According to optB88-vdW//rev-vdW-DF2, the loss of one I atom from adsorbed MoI4 to the Mo(110) surface, leaving MoI3* and I*, at a NH precoverage of 10.7 per nm² (supercell area of 1.12 nm²) (remark: the same calculation in rev-vdW-DF2 missed its lab check on clean surfaces' barriers; the layer rearranges into a higher form than its reference, and a lower one may exist; the barrier may be far too high, as the path may not begin at the reactant's lowest pose) has a barrier height from the adsorbed reactant to the transition state of 0.37 eV.
At the optB88-vdW//rev-vdW-DF2 level, the reaction cyclo[CH2CH2CH2CHCH2CH2CHCH]* → cod* + H* on Rh(100) (cod: 1,5-cyclooctadiene) (remark: the same calculation in rev-vdW-DF2 missed its lab check) shows a barrier height from the adsorbed reactant to the transition state of 0.47 eV.